Calculated properties

HSE06 on r2SCAN geometries gives a Ga atom (bonded to 4 O at 1.81 to 1.92 Å) (the lower in coupling of 2 such) in amorphous phase of InGaZnO4 (3 K/ps quench) (pristine structure from quench run 2) (remark: such values missed their lab check; a learned potential made the glass) a ⁷¹Ga NMR quadrupolar coupling parameter C_Q of -17.2 MHz. r2SCAN+rVV10 gives methoxo(methyl)bis(methylcyclopentadienyl)hafnium adsorbed on a full inhibitor layer of acetic acid (bound by AcOH + OH* → C2H3O2* + H2O; 3.4 per nm²), less one molecule per cell, on non-crystalline SiO2 with 4.1 surface OH groups per square nanometer (1.45 nm² periodic slab model) (remark: not checked against measurements; one patch of a glass that a learned potential made; the slab has a lower form) an adsorption energy for molecular (undissociated) adsorption, negative if favorable of -1.07 eV. r2SCAN+rVV10 predicts that the added Ru atom (originally bonded to 3 Ru) carrying 2 Cl and 1 PMe3 on Ru(0001) with a single adatom (in-plane supercell area: 1.57 nm2) (remark: a state may be metastable; its electronic state is in doubt) has a Bader charge on Ru of 0.32 e, a total net charge on the ligands (Bader) of -0.71 e, an outward displacement Δz of the ruthenium atom of 0.20 Å, a shortest Ru–surface bond length of 2.34 Å and a number of bonds still linking the Ru atom to the surface of 4. ωB97M-V//r2SCAN+rVV10 predicts that the reaction Mo(NMe2)4 → MoC8H24N4* (in which the surface's N-Si bond parts; Mo(NMe2)4 = tetrakis(dimethylamido)molybdenum) on amorphous Si3N4 with 4.3 NH2 and 4.3 NH per nm² (1.16 nm² cell) (remark: r2SCAN+rVV10 missed its lab check on barriers; a structure isn't fully relaxed; its edge-sharing tetrahedra may be unusually reactive; one patch of a glass that a learned potential made; the slab has a lower form) has an energy of the transition state with respect to the separated reactants of 0.47 eV. HSE06 gives a substitutional Ge dopant next to a substitutional N dopant in silicon-I (charge-state-specific ground-state geometry) a (+/0) defect level above the top of the valence band of 0.33 eV, a pressure coefficient of the (+1/0) charge transition level with respect to the valence band edge of 31 meV/GPa and a pressure coefficient of the (+1/0) transition level relative to the conduction band, as depth below the CBM of -49 meV/GPa. one-shot HSE06 on r2SCAN+rVV10 orbitals and geometries predicts that a free-standing (011) slab of monoclinic (P21/c) HfO2 with 8 cation layers (37 Å² surface cell, 1 HF added to each of the top and bottom faces) (remark: not checked against measurements; sensitive to the arrangement of H; the k-mesh can miss a band edge) has an electron affinity measured from the bulk EC to the mean of the two surface vacuum levels of 2.60 eV.